First-principles data

harmonic transition-state theory on optB88-vdW//rev-vdW-DF2 run on reaction Mo(C6H6)2* + O* → Mo(cyclo[CCHCHCHCHCH])(C6H6)* + OH* on Mo(321) (remark: the same calculation in rev-vdW-DF2 missed its lab check on barriers; an adsorbate's ring lies on the surface, and has nearly left its metal; the barrier may be far too high, as the path may not begin at the reactant's lowest pose) finished: log10 of the site-normalized forward rate constant in s⁻¹ at unit coverages, 200 °C = -4.2, log10 of the site-normalized forward rate constant in s⁻¹ at unit coverages, 300 °C = -1.3, log10 of the site-normalized forward rate constant in s⁻¹ at unit coverages, 400 °C = 0.7, common logarithm of the rate constant of the back reaction in s⁻¹ per site, at 300 °C and unit coverages = -0.6
harmonic transition-state theory on optB88-vdW//rev-vdW-DF2 run on fluorine loss from adsorbed SiFN(CH3)2 (SiFN(CH3)2* → SiN(CH3)2* + F*) on the Ni/Si-terminated NiSi(010) slab with bulk axes b < a < c (remark: the same calculation in rev-vdW-DF2 missed its lab check on barriers) finished: decadic logarithm of the forward rate coefficient in s⁻¹ at 200 °C = 4.5, decadic logarithm of the forward rate coefficient in s⁻¹ at 300 °C = 6.2, decadic logarithm of the forward rate coefficient in s⁻¹ at 400 °C = 7.4, common logarithm of the rate constant of the back reaction in s⁻¹ per site, at 300 °C and unit coverages = 7.0
harmonic transition-state theory on r2SCAN+rVV10//rev-vdW-DF2 run on surface step AlH3(N(CH3)3)* → N(CH3)3* + AlH3* on Cl-precovered Ir(111) (6.8 Cl per nm²), 1.03 nm² cell (remark: the same calculation in rev-vdW-DF2 missed its lab check on clean surfaces' barriers; an adsorbed state may be short-lived; it may split as it lands; only an estimate, as no saddle converged; may be too fast, as any rise to the separated fragments isn't counted) finished: decadic logarithm of the forward rate coefficient in s⁻¹ at 200 °C = -9.1, decadic logarithm of the forward rate coefficient in s⁻¹ at 300 °C = -4.9, decadic logarithm of the forward rate coefficient in s⁻¹ at 400 °C = -2.0
harmonic transition-state theory on optB88-vdW//rev-vdW-DF2 run on reaction Ru(C6H6)(chd)* → Ru(C6H6)* + chd* on Ru(0001) precovered with 7.5 CO per nm², 1.59 nm² cell, chd: 1,3-cyclohexadiene (remark: the same calculation in rev-vdW-DF2 missed its lab check on clean surfaces' barriers; the barrier may be too high, as the path starts above the reactants' lowest state; the path may rise further; only an estimate, as no saddle converged; may be too fast, as any rise to the separated fragments isn't counted) finished: decadic logarithm of the forward rate coefficient in s⁻¹ at 200 °C = -8.8, decadic logarithm of the forward rate coefficient in s⁻¹ at 300 °C = -5.0, decadic logarithm of the forward rate coefficient in s⁻¹ at 400 °C = -2.4
harmonic transition-state theory on r2SCAN+rVV10//rev-vdW-DF2 run on the reaction Rh(EtCp)(cod)* + O* → Rh(cod)* + cyclo[C(CH2CH3)(O)CHCHCHCH]* on Rh(111) precovered with 7.6 O per nm², 1.57 nm² cell, cod: 1,5-cyclooctadiene (remark: the same calculation in rev-vdW-DF2 missed its lab check on clean surfaces' barriers; includes a transfer of charge that depends on the cell, and is probably overstated; the layer has a lower arrangement that the search missed; the barrier may be too high, as the path starts above the reactants' lowest state; the layer rearranges into a higher form than its reference, and a lower one may exist; the search may have missed a lower arrangement of the layer; the barrier may be too low, as DFT didn't follow the whole path; a lower path may have been missed; DFT didn't follow the whole path; the slab's lower magnetic state isn't used; may be too fast, as any rise to the separated fragments isn't counted) finished: log10 of the site-normalized forward rate constant in s⁻¹ at unit coverages, 200 °C = -12.3, log10 of the site-normalized forward rate constant in s⁻¹ at unit coverages, 300 °C = -8.0, log10 of the site-normalized forward rate constant in s⁻¹ at unit coverages, 400 °C = -4.9
harmonic transition-state theory on rev-vdW-DF2 run on reaction iPr-amd* → CH3CH(CH3)NCCH3* + CH3CH(CH3)N* on Co/Si-terminated CoSi2(110), iPr-amd: N,N'-diisopropylacetamidinate (remark: this method missed its lab check on barriers) finished: decadic logarithm of the forward rate coefficient in s⁻¹ at 200 °C = 5.8, decadic logarithm of the forward rate coefficient in s⁻¹ at 300 °C = 7.0, decadic logarithm of the forward rate coefficient in s⁻¹ at 400 °C = 7.8, common logarithm of the rate constant of the back reaction in s⁻¹ per site, at 300 °C and unit coverages = -3.4
harmonic transition-state theory on optB88-vdW//rev-vdW-DF2 run on dissociation of adsorbed Al(CH3CH(CH2)CH3)(Cp) into adsorbed Al(CH3CH(CH2)CH3) and adsorbed Cp on the Al/Ru-terminated RuAl(110) surface (remark: the same calculation in rev-vdW-DF2 missed its lab check on barriers; an adsorbate's ring lies on the surface, and has nearly left its metal) finished: decadic logarithm of the forward rate coefficient in s⁻¹ at 200 °C = 12.0, decadic logarithm of the forward rate coefficient in s⁻¹ at 300 °C = 12.2, decadic logarithm of the forward rate coefficient in s⁻¹ at 400 °C = 12.4
harmonic transition-state theory on r2SCAN+rVV10//rev-vdW-DF2 run on reaction SiFCH3* → SiCH3* + F* on Si-terminated ZrSi2(021) (axes c < a < b) (remark: the same calculation in rev-vdW-DF2 missed its lab check on barriers; the barrier may be too low, as DFT didn't follow the whole path) finished: decadic logarithm of the forward rate coefficient in s⁻¹ at 200 °C = 5.8, decadic logarithm of the forward rate coefficient in s⁻¹ at 300 °C = 7.0, decadic logarithm of the forward rate coefficient in s⁻¹ at 400 °C = 7.8, common logarithm of the rate constant of the back reaction in s⁻¹ per site, at 300 °C and unit coverages = 4.2
harmonic transition-state theory on optB88-vdW//rev-vdW-DF2 run on reaction Al(CH3CH(CH2)CH3)(Me-amd)* → Al(CH3CH(CH2)CH3)* + Me-amd* on Al-terminated Ni2Al3(10-11), Me-amd: N,N'-dimethylacetamidinate (remark: the same calculation in rev-vdW-DF2 missed its lab check on barriers; DFT didn't follow the whole path) finished: decadic logarithm of the forward rate coefficient in s⁻¹ at 200 °C = 4.3, decadic logarithm of the forward rate coefficient in s⁻¹ at 300 °C = 6.0, decadic logarithm of the forward rate coefficient in s⁻¹ at 400 °C = 7.2, common logarithm of the rate constant of the back reaction in s⁻¹ per site, at 300 °C and unit coverages = 5.3
harmonic transition-state theory on rev-vdW-DF2 run on CH2CHCHC* → CHCHCHC* + H* on the Mo/Si-terminated (110) surface of tetragonal MoSi2 (remark: this method missed its lab check on barriers) finished: decadic logarithm of the forward rate coefficient in s⁻¹ at 200 °C = 7.1, decadic logarithm of the forward rate coefficient in s⁻¹ at 300 °C = 8.2, decadic logarithm of the forward rate coefficient in s⁻¹ at 400 °C = 9.0, common logarithm of the rate constant of the back reaction in s⁻¹ per site, at 300 °C and unit coverages = 8.0
harmonic transition-state theory on optB88-vdW//rev-vdW-DF2 run on bond scission of adsorbed SiHF2 that gives SiHF* and F* on platinum (111) (remark: the same calculation in rev-vdW-DF2 missed its lab check on barriers) finished: decadic logarithm of the forward rate coefficient in s⁻¹ at 200 °C = -5.6, decadic logarithm of the forward rate coefficient in s⁻¹ at 300 °C = -2.4, decadic logarithm of the forward rate coefficient in s⁻¹ at 400 °C = -0.2, common logarithm of the rate constant of the back reaction in s⁻¹ per site, at 300 °C and unit coverages = 10.9
harmonic transition-state theory on rev-vdW-DF2 run on the reaction Al(C2H5)* + H* → Al* + C2H6* on Al/Cu-terminated η2-CuAl(001) (axes b < c < a) (remark: this method missed its lab check on barriers; a lower minimum lies just before the saddle) finished: log10 of the site-normalized forward rate constant in s⁻¹ at unit coverages, 200 °C = -0.5, log10 of the site-normalized forward rate constant in s⁻¹ at unit coverages, 300 °C = 1.8, log10 of the site-normalized forward rate constant in s⁻¹ at unit coverages, 400 °C = 3.4
harmonic transition-state theory on optB88-vdW//rev-vdW-DF2 run on SiH2Cl2* → SiH2Cl* + Cl* on the Si-terminated NbSi2(10-12) surface with 7.8 CH3/nm² preadsorbed, 1.53 nm² cell (remark: the same calculation in rev-vdW-DF2 missed its lab check on clean surfaces' barriers; the surface itself rearranges; it may split as it lands; the layer rearranges into a higher form than its reference, and a lower one may exist; may include a further rebuilding of the surface) finished: decadic logarithm of the forward rate coefficient in s⁻¹ at 200 °C = -1.4, decadic logarithm of the forward rate coefficient in s⁻¹ at 300 °C = 0.7, decadic logarithm of the forward rate coefficient in s⁻¹ at 400 °C = 2.1
harmonic transition-state theory on optB88-vdW//rev-vdW-DF2 run on CH2NH2(a) → CH2NH(a) + H(a) on the Al-terminated (100) face of NiAl (remark: the same calculation in rev-vdW-DF2 missed its lab check on barriers) finished: decadic logarithm of the forward rate coefficient in s⁻¹ at 200 °C = 5.6, decadic logarithm of the forward rate coefficient in s⁻¹ at 300 °C = 6.9, decadic logarithm of the forward rate coefficient in s⁻¹ at 400 °C = 7.8, common logarithm of the rate constant of the back reaction in s⁻¹ per site, at 300 °C and unit coverages = 0.8
harmonic transition-state theory on optB88-vdW//rev-vdW-DF2 run on reaction Ta(NH3)Cp(CO)4* → TaCp(CO)4* + NH3* on N-terminated ε-TaN(10-11) (remark: the same calculation in rev-vdW-DF2 missed its lab check on barriers) finished: decadic logarithm of the forward rate coefficient in s⁻¹ at 200 °C = 6.0, decadic logarithm of the forward rate coefficient in s⁻¹ at 300 °C = 7.4, decadic logarithm of the forward rate coefficient in s⁻¹ at 400 °C = 8.3, common logarithm of the rate constant of the back reaction in s⁻¹ per site, at 300 °C and unit coverages = -3.5
harmonic transition-state theory on r2SCAN+rVV10//rev-vdW-DF2 run on AlH(CH3)2I* + Cu* → Al(CH3)2I* + CuH* step on Al/Cu-terminated θ-phase CuAl2(101) (remark: the same calculation in rev-vdW-DF2 missed its lab check on barriers; a bond is so stretched that an adsorbate may be little more than its pieces; further bonds break past the saddle) finished: log10 of the site-normalized forward rate constant in s⁻¹ at unit coverages, 200 °C = 8.4, log10 of the site-normalized forward rate constant in s⁻¹ at unit coverages, 300 °C = 9.2, log10 of the site-normalized forward rate constant in s⁻¹ at unit coverages, 400 °C = 9.8
harmonic transition-state theory on r2SCAN+rVV10//rev-vdW-DF2 run on reaction ZrCp2* → Zr(cyclo[CCHCHCHCH])(Cp)* + H* on Al-terminated D023-ZrAl3(110) (remark: the same calculation in rev-vdW-DF2 missed its lab check on barriers) finished: decadic logarithm of the forward rate coefficient in s⁻¹ at 200 °C = 3.5, decadic logarithm of the forward rate coefficient in s⁻¹ at 300 °C = 5.1, decadic logarithm of the forward rate coefficient in s⁻¹ at 400 °C = 6.1